compound & symmetry & system & expt. & theory & calculated lowest direct band-gap energy E_dir [eV] \\
\hline
GaInO3 & R3c, No. 161 & - & GaInO3 (β-Ga2O3 type, C2/m): band gap = 3.3 eV (approximate) & PBE+D3(BJ) & 1.872 \\
NaH & Fm-3m, No. 225 & +1.2% axial strain in the [001] direction & - & HSE06@PBE & 5.796 \\
AlInBN3 & P3m1, No. 156 & lattice parameters set to GaAlBN3 values & - & AM05 & 1.521 \\
Zr2TiHfO8 & C222, No. 21 & - & - & hybrid DFT (HSE06) & 4.666 \\